Simulation summary

Formula & Symmetry & Case & Method & Laser power converter efficiency at a wavelength of 405 nm [%] & Open-circuit voltage under 405 nm laser illumination [V] & Isc per watt of incident laser power at 405 nm [mA/W] & PV cell fill factor under monochromatic laser light at 405 nm [%] \\
\hline
hexagonal RhSCl & P6₃mc, no. 186 & light: 405, lifetime: 1, gap: HSE06, bands: semilocal & a photovoltaic cell's simulation (drift-diffusion, with HSE06's gap and AMSET on r²SCAN's bands) & 57.4 & 1.98 & 324 & 89 \\